First-principles data

HSE06 predicts that monoclinic TaNb3Ru5Co in Cm, No. 8 (remark: doubtful: it includes the strain energy of another functional's geometry) has an energy of mixing from Nb4Ru5Co and Ta4Ru5Co in the C2/m structure of -1.210 meV/atom.